DFT results

interstitial O in a non-crystalline In-Ga-Zn mixed oxide (In:Ga:Zn = 5:1:3 by moles of metal), at a site where it rests at charge 0 as a peroxide ion, with O bonded to Ga at 1.87 Å, In at 2.20 Å, and O bonded to Zn at 1.98 Å, Zn at 2.07 Å, Fermi level at the conduction band minimum, against ½O2; DD-PBE0 (remark: a learned potential made the glass; not checked against measurements, and a related check on crystals missed; one site in one model); E^f (q = 0): 1.11 eV; E^f (q = -2): -0.56 eV
AlHBr adsorbed on an aluminum-terminated γ-TiAl(110) slab; optB88-vdW//rev-vdW-DF2 (remark: the same calculation in rev-vdW-DF2 missed its lab check; some starts fell apart, so it may be short-lived); formation energy relative to Al(s) and HBr(g): -2.18 eV
PH adspecies on the Si termination of Mo3Si(110); optB88-vdW//rev-vdW-DF2 (remark: the same calculation in rev-vdW-DF2 missed its lab check); formation energy w.r.t. PH3(g) + H2(g): -1.27 eV
CH2C adsorbed on the Al/Ir-terminated IrAl(110) surface; optB88-vdW//rev-vdW-DF2 (remark: the same calculation in rev-vdW-DF2 missed its lab check); formation energy w.r.t. CH4(g) + H2(g): 2.34 eV